{"compound": "Sc2InAlN4", "space_group": "Cm", "system": "neutral Sc-on-Al antisite, 32-atom cell, from the pure elements", "method": "SevenNet-l3i5 (machine-learned potential)", "formation energy [eV]": -1.87}
{"compound": "Sr2Ni2SiGe", "space_group": "Pmm2, no. 25", "system": "neutral germanium vacancy, vs. pure elements, 24 atoms/cell", "method": "DFT-PBE", "remark": "doubtful: it includes the strain energy of another functional's geometry", "formation energy [eV]": 1.86}
{"compound": "Cu2Al3", "space_group": "P-3m1, no. 164", "system": "neutral aluminum vacancy (6-fold site), Al-rich environment, 45 atoms per supercell", "method": "PET-OMat-S (machine-learned potential)", "formation energy [eV]": 0.40}
{"compound": "Ta2NbC3", "space_group": "P-3m1, no. 164", "system": "neutral nitrogen interstitial, vs. pure elements, 24 atoms/cell", "method": "optB88-vdW", "remark": "doubtful: it includes the strain energy of another functional's geometry", "formation energy [eV]": 3.91}
{"compound": "In4As3Sb", "space_group": "Cm, no. 8", "system": "neutral antisite antimony on the arsenic sublattice (site 2 of 4), vs. pure elements, 32 atoms/cell", "method": "DFT (LDA)", "remark": "doubtful: it includes the strain energy of another functional's geometry", "formation energy [eV]": 0.18}
{"compound": "demicheleite-(Cl) (BiSCl)", "space_group": "Pnma", "system": "neutral Cl vacancy, 24-atom cell, from the pure elements", "method": "PBE+D4", "remark": "doubtful: it includes the strain energy of another functional's geometry", "formation energy [eV]": 2.87}
{"compound": "1T-NiTe2", "space_group": "P-3m1, no. 164", "system": "neutral nickel vacancy, Ni-rich environment, 27 atoms per supercell", "method": "rev-vdW-DF2", "formation energy [eV]": 1.21}
{"compound": "SrMgSe2", "space_group": "R-3m, no. 166", "system": "neutral magnesium vacancy, in-plane biaxial strain of -1.5%, (0001) orientation (pseudocubic {111}), 28-atom simulation cell, elemental phases as reference", "method": "DFT-PBEsol", "formation energy [eV]": 4.97}
{"compound": "B2 MgAu", "system": "neutral antisite gold on the magnesium sublattice, Mg-rich environment, 32 atoms per supercell", "method": "PW91", "remark": "doubtful: it includes the strain energy of another functional's geometry", "formation energy [eV]": 2.19}
{"compound": "KLaTi2O6", "space_group": "Cm, no. 8", "system": "neutral titanium vacancy (site 1 of 2), vs. pure elements, 30 atoms/cell", "method": "DFT (LDA)", "remark": "doubtful: it includes the strain energy of another functional's geometry", "formation energy [eV]": 15.26}
{"compound": "GeSi9C4", "space_group": "Cm, no. 8", "system": "neutral antisite carbon on the silicon sublattice (site 9 of 9), vs. pure elements, 42 atoms/cell", "method": "DFT-PBEsol", "formation energy [eV]": 0.77}
{"compound": "GaAlP2", "space_group": "P3m1, no. 156", "system": "neutral phosphorus vacancy (next to 3 Al and 1 Ga), vs. pure elements, 36 atoms/cell", "method": "MACE-MPA-0 (machine-learned potential)", "formation energy [eV]": 3.28}
{"compound": "GaAlAs2", "space_group": "P2/m", "system": "neutral As-on-Ga antisite, 32-atom cell, from the pure elements", "method": "DFT-PBE", "remark": "doubtful: it includes the strain energy of another functional's geometry", "formation energy [eV]": 1.53}
{"compound": "BN", "space_group": "Fmm2", "system": "neutral Li interstitial, 24-atom cell, N-rich", "method": "rev-vdW-DF2", "formation energy [eV]": 1.68}
{"compound": "Ag2ReTcO8", "space_group": "I-4", "system": "neutral O vacancy (next to 1 Tc), 24-atom cell, from the pure elements", "method": "RPBE", "remark": "doubtful: it includes the strain energy of another functional's geometry", "formation energy [eV]": 2.83}
{"compound": "Mo2SeTe3", "space_group": "P-3m1, no. 164", "system": "neutral tellurium vacancy (site 2 of 3), vs. pure elements, 36 atoms/cell", "method": "DFT-PBE", "remark": "doubtful: it includes the strain energy of another functional's geometry", "formation energy [eV]": 2.17}
{"compound": "TiVS4", "space_group": "P-3m1", "system": "neutral Ti vacancy, under -2.4% of biaxial strain in the (0001) plane, 24-atom cell, from the pure elements", "method": "PET-MAD-S 1.6 (machine-learned potential)", "remark": "doubtful: it includes the strain energy of another functional's geometry", "formation energy [eV]": 7.36}
{"compound": "K2MnV2O7", "space_group": "P-42_1m, no. 113", "system": "neutral potassium vacancy, vs. pure elements, 24 atoms/cell", "method": "DFT-PBE", "remark": "doubtful: it includes the strain energy of another functional's geometry", "formation energy [eV]": 3.08}
{"compound": "Ti4CN3", "space_group": "R-3m", "system": "neutral Ti vacancy (next to 3 C and 3 N), 32-atom cell, from the pure elements", "method": "optB86b-vdW", "remark": "doubtful: it includes the strain energy of another functional's geometry", "formation energy [eV]": 5.71}
{"compound": "TiZrPTe2", "system": "neutral Te-on-P antisite in a sheet, 35-atom cell, from the pure elements", "method": "PET-MAD-S 1.6 (machine-learned potential)", "formation energy [eV]": 1.48}
{"compound": "Ga4As3P", "space_group": "P-43m, no. 215", "system": "neutral arsenic vacancy, vs. pure elements, 32 atoms/cell", "method": "DFT-PBE", "formation energy [eV]": 3.19}
{"compound": "Mo2SBr2", "space_group": "Cmcm, no. 63", "system": "neutral sulfur vacancy (4-fold site), vs. pure elements, 30 atoms/cell", "method": "r2SCAN+D3(BJ)", "formation energy [eV]": 3.42}
{"compound": "Al6Se5S", "space_group": "Cm, no. 8", "system": "neutral selenium interstitial, vs. pure elements, 36 atoms/cell", "method": "MACE-MPA-0+D3(BJ) (machine-learned potential)", "formation energy [eV]": -0.38}
{"compound": "Al6P5N", "space_group": "P31m, no. 157", "system": "neutral nitrogen interstitial, vs. pure elements, 36 atoms/cell", "method": "rSCAN", "remark": "doubtful: it includes the strain energy of another functional's geometry", "formation energy [eV]": 1.06}